Simulation summary

gas-phase reaction InMe2 → InMe + Me / PBE0-D3(BJ) / reactant In-C distance to the leaving group 2.197 Å / Wiberg-Mayer bond order to the leaving group (total) 0.87 / relaxed force constant of the bond that breaks 154 N/m / atoms-in-molecules (AIM) charge on the leaving ligand in the reactant -0.39 e / De (frozen fragment geometries) 156 kJ mol⁻¹
gas-phase reaction InH2(nPr) → InH2 + nPr / PBE0-D3(BJ) / reactant In-C distance to the leaving group 2.168 Å / Wiberg-Mayer bond order to the leaving group (total) 0.87 / relaxed force constant of the bond that breaks 182 N/m / atoms-in-molecules (AIM) charge on the leaving ligand in the reactant -0.37 e / De (frozen fragment geometries) 288 kJ mol⁻¹
gas-phase reaction InCl2(dmp) → InCl2 + dmp, dmp: 3-dimethylaminopropyl / PBE0-D3(BJ) / reactant In-C distance to the leaving group 2.157 Å / reactant In-N distance to the leaving group 2.352 Å / Wiberg-Mayer bond order to the leaving group (total) 1.15 / atoms-in-molecules (AIM) charge on the leaving ligand in the reactant -0.20 e / De (frozen fragment geometries) 384 kJ mol⁻¹
gas-phase reaction InMe2(CH2SiMe3) → InMe2 + CH2SiMe3 / PBE0-D3(BJ) / reactant In-C distance to the leaving group 2.168 Å / Wiberg-Mayer bond order to the leaving group (total) 0.82 / relaxed force constant of the bond that breaks 176 N/m / atoms-in-molecules (AIM) charge on the leaving ligand in the reactant -0.42 e / De (frozen fragment geometries) 310 kJ mol⁻¹
gas-phase reaction InEt → In + Et / PBE0-D3(BJ) / reactant In-C distance to the leaving group 2.249 Å / Wiberg-Mayer bond order to the leaving group (total) 0.85 / relaxed force constant of the bond that breaks 137 N/m / atoms-in-molecules (AIM) charge on the leaving ligand in the reactant -0.50 e / De (frozen fragment geometries) 240 kJ mol⁻¹
gas-phase reaction InMe2(iBu) → InMe2 + iBu / PBE0-D3(BJ) / reactant In-C distance to the leaving group 2.180 Å / Wiberg-Mayer bond order to the leaving group (total) 0.83 / relaxed force constant of the bond that breaks 173 N/m / atoms-in-molecules (AIM) charge on the leaving ligand in the reactant -0.38 e / De (frozen fragment geometries) 289 kJ mol⁻¹
gas-phase reaction InMe2Cl → InMeCl + Me / PBE0-D3(BJ) / reactant In-C distance to the leaving group 2.135 Å / Wiberg-Mayer bond order to the leaving group (total) 0.86 / relaxed force constant of the bond that breaks 200 N/m / atoms-in-molecules (AIM) charge on the leaving ligand in the reactant -0.33 e / De (frozen fragment geometries) 299 kJ mol⁻¹
gas-phase reaction InMe2(acac) → InMe(acac) + Me, acac: acetylacetonato / PBE0-D3(BJ) / reactant In-C distance to the leaving group 2.140 Å / Wiberg-Mayer bond order to the leaving group (total) 0.85 / relaxed force constant of the bond that breaks 199 N/m / atoms-in-molecules (AIM) charge on the leaving ligand in the reactant -0.38 e / De (frozen fragment geometries) 315 kJ mol⁻¹
gas-phase reaction InMe(NH2)2 → In(NH2)2 + Me / PBE0-D3(BJ) / reactant In-C distance to the leaving group 2.139 Å / Wiberg-Mayer bond order to the leaving group (total) 0.87 / relaxed force constant of the bond that breaks 200 N/m / atoms-in-molecules (AIM) charge on the leaving ligand in the reactant -0.35 e / De (frozen fragment geometries) 310 kJ mol⁻¹